According to HISS, a Si dangling bond (backed by three Si, a centre of the Pb family) near the interface of interface model 2 of SiO2 on Si(111) (Fermi level at the VBM of Si, H2 molecules as reference, 1.1 Å into Si from interface 2) (remark: one site in one model; not checked against measurements) has a formation energy from the H-passivated site (charge +1) of 1.00 eV, a formation energy from the H-passivated site (charge 0) of 1.23 eV and a formation energy from the H-passivated site (charge -1) of 2.56 eV. According to r2SCAN meta-GGA, a C dangling bond (backed by three Si, a C adatom on the hollow site) near the interface of SiO2 on the polar faces of 4H-SiC (model 3) (0.4 Å into the amorphous SiO2 from interface 1, the Si face, (0001), of 4H-SiC against SiO2, Fermi level at the VBM of 4H-SiC, against H2 molecules) (remark: one site in one model; not checked against measurements) has a formation energy from the H-passivated site (charge +1) of 2.54 eV, a formation energy from the H-passivated site (charge 0) of 2.33 eV and a formation energy from the H-passivated site (charge -1) of 4.05 eV.